DFT results

crystal, symmetry, system, method, remark, result
tetragonal CrTa₂B₂, "P4/mbm, #127", r2SCAN structure, LAK + Boltzmann transport with a constant relaxation time, the same calculation in r2SCAN missed its lab check on Hall coefficients for a constant mean free path; a component's sign depends on the scattering that is assumed, ordinary weak-field Hall coefficient at 295 K (negative if electron-like) (field along a) -16.5 ×10⁻¹⁰ m³/C; ordinary weak-field Hall coefficient at 295 K (negative if electron-like) (field along c) -27.2 ×10⁻¹⁰ m³/C; ordinary weak-field Hall coefficient at 295 K (negative if electron-like) (averaged over directions) -20.1 ×10⁻¹⁰ m³/C
monoclinic Ga₉Rh₂, "Pc, #7", "r2SCAN structure, axes b < a < c", LAK + Boltzmann transport with a constant mean free path, the same calculation in r2SCAN missed its lab check, ordinary weak-field Hall coefficient at 295 K (negative if electron-like) (averaged over directions) -1.82 ×10⁻¹⁰ m³/C
hexagonal Sn₆Nb₆Y, "P6/mmm, #191", r2SCAN structure, HSE06 + Boltzmann transport with a constant mean free path, the same calculation in r2SCAN missed its lab check, ordinary weak-field Hall coefficient at 295 K (negative if electron-like) (field along a) 7.09 ×10⁻¹⁰ m³/C; ordinary weak-field Hall coefficient at 295 K (negative if electron-like) (field along c) 36.3 ×10⁻¹⁰ m³/C; ordinary weak-field Hall coefficient at 295 K (negative if electron-like) (averaged over directions) 16.8 ×10⁻¹⁰ m³/C
Ni3ZnB2, C2/m, "r2SCAN structure, axes b < c < a", PBEsol + Boltzmann transport with a constant mean free path, the same calculation in r2SCAN missed its lab check, ordinary weak-field Hall coefficient at 295 K (negative if electron-like) (averaged over directions) 0.069 ×10⁻¹⁰ m³/C